Crystal & System & Theory & Remark & Result \\
\hline
reaction Ru(dmbd)(CO)3* → Ru(dmbd)(CO)2* + CO* on Al-terminated RuAl(100) precovered with 22.3 Ru per nm² & 1.61 nm² cell, dmbd: 2,3-dimethylbutadiene & harmonic transition-state theory on r2SCAN+rVV10//rev-vdW-DF2 & the same calculation in rev-vdW-DF2 missed its lab check on clean surfaces' barriers; may include the slab's own magnetism; an adsorbed state may be short-lived; it may split as it lands; the search may have missed a lower arrangement of the layer; may be too fast, as any rise to the separated fragments isn't counted & log10(k$_f$/s⁻¹) at 200 °C 11.9; log10(k$_f$/s⁻¹) at 300 °C 12.1; log10(k$_f$/s⁻¹) at 400 °C 12.3 \\
splitting of surface-bound Si$_2$Cl$_6$ into surface-bound SiCl$_2$SiCl$_3$ and one chlorine adatom on the Si termination of C54-TiSi$_2$(111) precovered with N(CH$_3$)$_2$ at an areal density of 3.7 nm⁻² & cell cross-section 1.36 nm^2 & harmonic transition-state theory on optB88-vdW//rev-vdW-DF2 & the same calculation in rev-vdW-DF2 missed its lab check on clean surfaces' barriers; the barrier may be too low, as DFT didn't follow the whole path; may be too fast, as any rise to the separated fragments isn't counted & log10(k$_f$/s⁻¹) at 200 °C 5.3; log10(k$_f$/s⁻¹) at 300 °C 6.7; log10(k$_f$/s⁻¹) at 400 °C 7.7; log₁₀ of the reaction probability per gas-surface collision at 300 °C, without blocking by the layer -4.5 \\
reaction Zr(N(CH3)2)* → Zr(CH3NCH2)* + H* on Al-terminated D023-ZrAl3(110) & - & harmonic transition-state theory on rev-vdW-DF2 & this method missed its lab check on barriers; the barrier may be too low, as DFT didn't follow the whole path & log10(k$_f$/s⁻¹) at 200 °C 5.0; log10(k$_f$/s⁻¹) at 300 °C 6.2; log10(k$_f$/s⁻¹) at 400 °C 7.0; log10(k$_{rev}$/s⁻¹) at 300 °C, per site at unit coverages 8.1 \\
reaction Ru(C2H5)Cp(CO)* → Ru(C2H5)(CO)* + (Cp)* on Ru(10-11) & - & harmonic transition-state theory on rev-vdW-DF2 & this method missed its lab check on barriers; a bond is so stretched that an adsorbate may be little more than its pieces; only an estimate, as no saddle converged & log10(k$_f$/s⁻¹) at 200 °C 11.7; log10(k$_f$/s⁻¹) at 300 °C 11.9; log10(k$_f$/s⁻¹) at 400 °C 12.0 \\
Cl transfer to the surface (Al(CH$_3$)$_2$Cl* → Al(CH$_3$)$_2$* + Cl*) on the Al-terminated Al$_3$Ta(110) slab with a preadsorbed I layer of 5.7 atoms nm⁻² & cell cross-section 1.4 nm^2 & harmonic transition-state theory on optB88-vdW//rev-vdW-DF2 & the same calculation in rev-vdW-DF2 missed its lab check on clean surfaces' barriers; the layer rearranges into a higher form than its reference, and a lower one may exist; may be too fast, as any rise to the separated fragments isn't counted & log10(k$_f$/s⁻¹) at 200 °C 5.3; log10(k$_f$/s⁻¹) at 300 °C 6.5; log10(k$_f$/s⁻¹) at 400 °C 7.3 \\
CH$_3$CH$_2$I(ads) → CH$_2$CH$_2$I(ads) + H(ads) on Rh(111) with 1.3 nm⁻² of preadsorbed hexafluoroacetylacetonate & 1.57 nm² cell, hfac: hexafluoroacetylacetonate & harmonic transition-state theory on rev-vdW-DF2 & this method missed its lab check on clean surfaces' barriers; further bonds break past the saddle & log10(k$_f$/s⁻¹) at 200 °C 5.9; log10(k$_f$/s⁻¹) at 300 °C 7.1; log10(k$_f$/s⁻¹) at 400 °C 7.9 \\
C$_2$H$_2$* → CHC* + H* on Ru/Si-terminated CsCl-type RuSi(110) with 14.4 Si/nm² preadsorbed & cell cross-section 0.97 nm^2 & harmonic transition-state theory on rev-vdW-DF2 & this method missed its lab check on clean surfaces' barriers; the surface itself rearranges; an adsorbed state may be short-lived; the barrier may be too high, as the path starts above the reactants' lowest state; the barrier may be too low, as DFT didn't follow the whole path & log10(k$_f$/s⁻¹) at 200 °C -4.9; log10(k$_f$/s⁻¹) at 300 °C -1.7; log10(k$_f$/s⁻¹) at 400 °C 0.5 \\
reaction SiCl$_4$* → SiCl$_3$* + Cl* on Si-terminated Mo$_3$Si(110) precovered with 3.0 CO per nm² & cell cross-section 1.35 nm^2 & harmonic transition-state theory on RPBE//rev-vdW-DF2 & DFT didn't follow the whole path; may be too fast, as any rise to the separated fragments isn't counted; the reactant is unbound in this method, so this means little & log10(k$_f$/s⁻¹) at 200 °C 5.0; log10(k$_f$/s⁻¹) at 300 °C 6.2; log10(k$_f$/s⁻¹) at 400 °C 7.1 \\
H abstraction from the hfac ligand, Ir(hfac)(CO)$_2$* → Ir(CF$_3$C(O)CC(CF$_3$)O)(CO)$_2$* + H*, on CO-covered Ir(211) (7.7 nm⁻²) & 1.82 nm² cell, hfac: hexafluoroacetylacetonate & harmonic transition-state theory on rev-vdW-DF2 & this method missed its lab check on clean surfaces' barriers; it may split as it lands; may be too fast, as any rise to the separated fragments isn't counted & log10(k$_f$/s⁻¹) at 200 °C -1.3; log10(k$_f$/s⁻¹) at 300 °C 1.3; log10(k$_f$/s⁻¹) at 400 °C 3.1 \\
cleavage of hydrogen from surface-bound CH$_2$CH$_2$NCH$_2$, with CH$_2$CHNCH$_2$ and H both staying adsorbed, on Ni$_2$Al$_3$(10$\bar{1}$1) terminated by aluminum & - & harmonic transition-state theory on r2SCAN+rVV10//rev-vdW-DF2 & the same calculation in rev-vdW-DF2 missed its lab check on barriers & log10(k$_f$/s⁻¹) at 200 °C 9.6; log10(k$_f$/s⁻¹) at 300 °C 10.2; log10(k$_f$/s⁻¹) at 400 °C 10.6; log10(k$_{rev}$/s⁻¹) at 300 °C, per site at unit coverages 6.4 \\
CH$_3$OH* dissociation to CH$_3$O* + H* on the Ti$_5$Si$_3$(0001) surface exposing both Si and Ti & - & harmonic transition-state theory on rev-vdW-DF2 & this method missed its lab check on barriers; the program warned about an electronic state; the saddle is mainly another motion than the bond's breaking & log10(k$_f$/s⁻¹) at 200 °C 11.4; log10(k$_f$/s⁻¹) at 300 °C 11.6; log10(k$_f$/s⁻¹) at 400 °C 11.7; log10(k$_{rev}$/s⁻¹) at 300 °C, per site at unit coverages -14.1; log10 of the reactive sticking probability at 300 °C 0.0 \\
Al(CH$_3$)$_3$* → Al(CH$_3$)$_2$* + CH$_3$* on Al-terminated Al$_3$Ti(110) with 17.1 preadsorbed Al atoms/nm² & cell cross-section 1.4 nm^2 & harmonic transition-state theory on rev-vdW-DF2 & this method missed its lab check on clean surfaces' barriers; the surface itself rearranges & log10(k$_f$/s⁻¹) at 200 °C 11.5; log10(k$_f$/s⁻¹) at 300 °C 11.8; log10(k$_f$/s⁻¹) at 400 °C 12.0; log10(k$_{rev}$/s⁻¹) at 300 °C, per site at unit coverages 10.0; log10 of the reactive sticking probability at 300 °C -0.4 \\
Ta(CH$_3$O)$_4$* → Ta(CH$_3$O)$_3$* + CH$_3$O* on the N-terminated ε-TaN(10$\bar{1}$1) surface & - & harmonic transition-state theory on optB88-vdW//rev-vdW-DF2 & the same calculation in rev-vdW-DF2 missed its lab check on barriers & log10(k$_f$/s⁻¹) at 200 °C 7.5; log10(k$_f$/s⁻¹) at 300 °C 8.7; log10(k$_f$/s⁻¹) at 400 °C 9.5; log10(k$_{rev}$/s⁻¹) at 300 °C, per site at unit coverages 5.2 \\
the reaction HCO* → CH* + O* on Si-terminated Mo5Si3(110) & - & harmonic transition-state theory on rev-vdW-DF2 & this method missed its lab check on barriers & log10(k$_f$/s⁻¹) at 200 °C 6.7; log10(k$_f$/s⁻¹) at 300 °C 7.9; log10(k$_f$/s⁻¹) at 400 °C 8.7; log10(k$_{rev}$/s⁻¹) at 300 °C, per site at unit coverages -5.0 \\
reaction Sc(CH3NC(CH3)NCH2)Cp2* → ScCp2* + CH3NC(CH3)NCH2* on Sc/Si-terminated ScSi(010) (axes c < a < b) & - & harmonic transition-state theory on optB88-vdW//rev-vdW-DF2 & the same calculation in rev-vdW-DF2 missed its lab check on barriers; an adsorbate's ring lies on the surface, and has nearly left its metal; only an estimate, as no saddle converged & log10(k$_f$/s⁻¹) at 200 °C 1.8; log10(k$_f$/s⁻¹) at 300 °C 3.7; log10(k$_f$/s⁻¹) at 400 °C 5.1 \\
dissociation of adsorbed Co(CO) into adsorbed Co and adsorbed CO on the Si-terminated CoSi$_2$(111) surface & - & harmonic transition-state theory on r2SCAN+rVV10//rev-vdW-DF2 & the same calculation in rev-vdW-DF2 missed its lab check on barriers; the barrier may be too low, as DFT didn't follow the whole path & log10(k$_f$/s⁻¹) at 200 °C -1.9; log10(k$_f$/s⁻¹) at 300 °C 0.6; log10(k$_f$/s⁻¹) at 400 °C 2.4; log10(k$_{rev}$/s⁻¹) at 300 °C, per site at unit coverages 2.7 \\
H transfer to the surface (SiH$_2$I$_2$* → SiHI$_2$* + H*) on the Si-terminated NiSi$_2$(111) slab with a preadsorbed Ni layer of 15.6 atoms nm⁻² & cell cross-section 1.15 nm^2 & harmonic transition-state theory on RPBE//rev-vdW-DF2 & an adsorbed state may be short-lived; it may split as it lands & log10(k$_f$/s⁻¹) at 200 °C 12.4; log10(k$_f$/s⁻¹) at 300 °C 12.5; log10(k$_f$/s⁻¹) at 400 °C 12.6 \\
reaction Ni(iPr-amd)2* → Ni(iPr-amd)* + iPr-amd* on Ni/Si-terminated NiSi(111) precovered with 3.9 CH3 per nm² & 1.54 nm² cell, iPr-amd: N,N'-diisopropylacetamidinate & harmonic transition-state theory on r2SCAN+rVV10//rev-vdW-DF2 & the same calculation in rev-vdW-DF2 missed its lab check on clean surfaces' barriers; an adsorbed state may be short-lived; the surface itself rearranges; the layer rearranges into a higher form than its reference, and a lower one may exist; a lower path may have been missed; may be too fast, as any rise to the separated fragments isn't counted & log10(k$_f$/s⁻¹) at 200 °C 5.3; log10(k$_f$/s⁻¹) at 300 °C 5.8; log10(k$_f$/s⁻¹) at 400 °C 6.0 \\
SiBrCH$_3$(a) → CH$_3$(a) + SiBr(a) on the molybdenum (110) surface & - & harmonic transition-state theory on optB88-vdW//rev-vdW-DF2 & the same calculation in rev-vdW-DF2 missed its lab check on barriers & log10(k$_f$/s⁻¹) at 200 °C 9.0; log10(k$_f$/s⁻¹) at 300 °C 9.7; log10(k$_f$/s⁻¹) at 400 °C 10.2 \\
the reaction CCHCHCHO* → CCHCHCO* + H* on Pt(111) & - & harmonic transition-state theory on RPBE//rev-vdW-DF2 & - & log10(k$_f$/s⁻¹) at 200 °C 10.6; log10(k$_f$/s⁻¹) at 300 °C 11.1; log10(k$_f$/s⁻¹) at 400 °C 11.5; log10(k$_{rev}$/s⁻¹) at 300 °C, per site at unit coverages 2.4 \\
elementary step WCl* → W* + Cl* over the silicon-terminated (112) facet of tetragonal WSi$_2$ with iodine preadsorbed at 4.8 atoms nm⁻² & cell cross-section 1.24 nm^2 & harmonic transition-state theory on rev-vdW-DF2 & this method missed its lab check on clean surfaces' barriers; the saddle has no imaginary mode on a rigid slab; the surface itself rearranges; the layer rearranges into a higher form than its reference, and a lower one may exist & log10(k$_f$/s⁻¹) at 200 °C 8.1; log10(k$_f$/s⁻¹) at 300 °C 8.8; log10(k$_f$/s⁻¹) at 400 °C 9.4 \\
elementary step Si$_2$H$_6$* → SiH$_3$SiH$_2$* + H* on the Si-terminated (10$\bar{1}$2) surface of NbSi$_2$ at a preadsorbed Si coverage of 13.7 nm⁻² & cell cross-section 1.53 nm^2 & harmonic transition-state theory on rev-vdW-DF2 & this method missed its lab check on clean surfaces' barriers; the layer has a lower arrangement that the search missed & log10(k$_f$/s⁻¹) at 200 °C 5.7; log10(k$_f$/s⁻¹) at 300 °C 6.7; log10(k$_f$/s⁻¹) at 400 °C 7.4; log10(k$_{rev}$/s⁻¹) at 300 °C, per site at unit coverages -0.4; log10 of the reactive sticking probability at 300 °C -4.7 \\
the reaction Hf(NH3)Cl* → Hf(HCl)(NH2)* on Hf/N-terminated HfN(100) & - & harmonic transition-state theory on rev-vdW-DF2 & this method missed its lab check on barriers; the path's real top is probably higher; probably too high; only an estimate, as no saddle converged; a reactant or product has no intact minimum & log10(k$_f$/s⁻¹) at 200 °C -3.5; log10(k$_f$/s⁻¹) at 300 °C -0.6; log10(k$_f$/s⁻¹) at 400 °C 1.4 \\
the reaction SiHF* → SiH* + F* on Si-terminated ZrSi2(021) (axes c < a < b) & - & harmonic transition-state theory on RPBE//rev-vdW-DF2 & the barrier may be too low, as DFT didn't follow the whole path & log10(k$_f$/s⁻¹) at 200 °C 5.9; log10(k$_f$/s⁻¹) at 300 °C 7.0; log10(k$_f$/s⁻¹) at 400 °C 7.8; log10(k$_{rev}$/s⁻¹) at 300 °C, per site at unit coverages 5.2 \\
reaction dmap* → CH3N(CH3)CH2C(CH3)O* + H* on Ni-terminated δ-Ni2Si(100) (axes b < a < c) precovered with 15.3 Si per nm² & 1.05 nm² cell, dmap: 1-dimethylamino-2-propoxide & harmonic transition-state theory on rev-vdW-DF2 & this method missed its lab check on clean surfaces' barriers; a structure isn't fully relaxed & log10(k$_f$/s⁻¹) at 200 °C -6.2; log10(k$_f$/s⁻¹) at 300 °C -2.8; log10(k$_f$/s⁻¹) at 400 °C -0.3 \\
reaction PtCl2(CO)2* → PtCl2(CO)* + CO* on Si-terminated PtSi(011) (axes b < a < c) precovered with 15.8 Si per nm² & cell cross-section 1.58 nm^2 & harmonic transition-state theory on r2SCAN+rVV10//rev-vdW-DF2 & the same calculation in rev-vdW-DF2 missed its lab check on clean surfaces' barriers; the surface itself rearranges; an adsorbed state may be short-lived; the search may have missed a lower arrangement of the layer; only an estimate, as no saddle converged; may be too fast, as any rise to the separated fragments isn't counted & log10(k$_f$/s⁻¹) at 200 °C 10.4; log10(k$_f$/s⁻¹) at 300 °C 11.2; log10(k$_f$/s⁻¹) at 400 °C 11.7 \\
reaction H2* → 2 H* on Al/Cu-terminated θ-CuAl2(101) & - & harmonic transition-state theory on rev-vdW-DF2 & this method missed its lab check on barriers; only an estimate, as no saddle converged & log10(k$_f$/s⁻¹) at 200 °C 3.5; log10(k$_f$/s⁻¹) at 300 °C 4.6; log10(k$_f$/s⁻¹) at 400 °C 5.3; log10(k$_{rev}$/s⁻¹) at 300 °C, per site at unit coverages 3.9; log10 of the reactive sticking probability at 300 °C -6.8 \\
AlH(CH$_3$)Cl* → AlH(CH$_3$)* + Cl* step on the (001) face of Al/Cu-terminated η2-CuAl, indexed with b < c < a & - & harmonic transition-state theory on optB88-vdW//rev-vdW-DF2 & the same calculation in rev-vdW-DF2 missed its lab check on barriers & log10(k$_f$/s⁻¹) at 200 °C 8.8; log10(k$_f$/s⁻¹) at 300 °C 9.5; log10(k$_f$/s⁻¹) at 400 °C 10.1; log10(k$_{rev}$/s⁻¹) at 300 °C, per site at unit coverages 8.6; log10 of the reactive sticking probability at 300 °C 0.0 \\
*SiH$_3$N(C(CH$_3$)(NCH(CH$_3$)$_2$))(CH(CH$_3$)$_2$) → *SiH$_2$N(C(CH$_3$)(NCH(CH$_3$)$_2$))(CH(CH$_3$)$_2$) + *H step on cobalt (0001) & - & harmonic transition-state theory on RPBE//rev-vdW-DF2 & a lower, chelated state may have been missed; the path may rise further; it probably has a faster way to split; only an estimate, as no saddle converged; further bonds break past the saddle; the reactant is unbound in this method, so this means little & log10(k$_f$/s⁻¹) at 200 °C 5.4; log10(k$_f$/s⁻¹) at 300 °C 6.4; log10(k$_f$/s⁻¹) at 400 °C 7.2 \\
reaction H2* → 2 H* on Co/Si-terminated CoSi(100) precovered with 13.7 Si per nm² & cell cross-section 1.17 nm^2 & harmonic transition-state theory on RPBE//rev-vdW-DF2 & - & log10(k$_f$/s⁻¹) at 200 °C 2.6; log10(k$_f$/s⁻¹) at 300 °C 3.8; log10(k$_f$/s⁻¹) at 400 °C 4.6; log10(k$_{rev}$/s⁻¹) at 300 °C, per site at unit coverages -1.0; log10 of the reactive sticking probability at 300 °C -8.2 \\